Calculated properties

Ba4PtAg2 (space group P-1), neutral Ag vacancy, 35-atom cell, from the pure elements
functional: MACE-MPA-0 (machine-learned potential)
formation energy E_f: 0.6 eV

ferropseudobrookite (FeTi2O5), (001) surface, 15.0 Å thick film
functional: HISS
E_vac − E_CBM: 2.8 eV

NaPrS2 (space group R-3m, #166), (11-20) surface, 4.1 Å thick film
functional: DFT (PBEsol)
highest spin magnetic moment among all atomic sites: 1.927 μ_B

Ag2Cu3Al (space group P2/m, #10)
functional: DFT (PBEsol)
heat of formation: 0.0 eV atom⁻¹

Ba2Sc2O5 (space group Cm, #8), fluorine incorporated on the oxygen sublattice (4-fold site), site fraction 1/20
functional: HSE06 hybrid DFT
unit-cell parameter a: 8.434 Å
lattice parameter b: 16.34 Å
unit-cell edge length c: 5.947 Å
relative change in volume per atom: 0.082 %

KNbO3 (space group Amm2, #38), molybdenum incorporated on the niobium sublattice, site fraction 1/6
functional: r2SCAN+D3(BJ)-ATM
remark: doubtful: the cell isn't fully relaxed
calculated largest gap near E_F: 1.723 eV
calculated occupied-unoccupied gap: 0.000 eV

CaPtGa6 (space group P4/mmm, #123), cobalt incorporated on the platinum sublattice, site fraction 1/4
functional: r2SCAN+SOC
near-Fermi-level density of states (DOS, window half-width ≈ 0.4 eV): 0.285 states/eV per atom

CsZnI3 (space group C2/m, #12), (001) surface, 12.3 Å thick film
functional: MS2
ionization energy: 6.0 eV

Mg3YPd4 (space group P4/mmm, #123), neutral magnesium vacancy (site 3 of 3), 32 atoms per supercell
functional: mBEEF
near-Fermi-level density of states (DOS, window half-width ≈ 0.4 eV): 0.392 states/eV per atom

Al7P3As4 (space group R3m, #160), silicon incorporated on the aluminum sublattice (site 2 of 7), site fraction 1/21
functional: r2SCAN meta-GGA
unit-cell parameter a: 3.953 Å
unit-cell edge length c: 67.57 Å
mean distance between the dopant and its 4 nearest neighbours: 2.359 Å
relative change in volume per atom: -0.398 %

In2Al5GaTe4S4 (space group Cm, #8)
functional: PET-OMAD-S+D3(BJ) (machine-learned potential)
max. Γ phonon freq. (computed cell): 433.5 cm-1
energy relative to the composition-weighted average of InGa3Te2S2 and InAl3Te2S2 in their P3m1 forms: 2.822 meV/atom

Al5PAsSb3 (space group R3m, #160), (11-20) surface, 8.4 Å thick film
functional: DFT (PBEsol)
ionization energy: 5.1 eV

TiNb4 (space group C2/m, #12), (100) surface, 13.4 Å thick film
functional: optB88-vdW
near-Fermi-level density of states (DOS, window half-width ≈ 0.2 eV): 1.439 states/eV per atom

ordered GaSe0.75S0.25 (space group P-6m2, #187)
functional: r2SCAN+D3(BJ)
heat of formation: -0.7 eV atom⁻¹

Ti3AgCu4 (space group Pmm2, #25), neutral copper on the silver site, 32-site supercell, all Δμ = 0 relative to the elemental phases
functional: AM05
remark: doubtful: it includes the strain energy of another functional's geometry
formation energy E_f: -0.2 eV

CsRb3Zn2Sn2 (space group Pm, #6), gallium incorporated on the zinc sublattice, site fraction 1/8
functional: HSE06 hybrid DFT
calculated largest gap near E_F: 0.302 eV
calculated occupied-unoccupied gap: 0.302 eV
total spin moment m_s of the cell: 1 μ_B
highest spin magnetic moment among all atomic sites: 0.119 μ_B